When B2 IrAl (at 2 GPa) is calculated with GGA-PBE, the average band velocity magnitude at E$_F$ is 3.831 10⁵ m/s.